Si solute at the (21-31) twin boundary in hexagonal close-packed Ru, area per solute atom of 0.93 nm² by DFT (r2SCAN) (remark: not checked against measurements; the host has moments that may be an artifact) -> ΔE_seg,FS from substitutional bulk Ru, minimum-energy site on either fracture surface, negative if bound -1.88 eV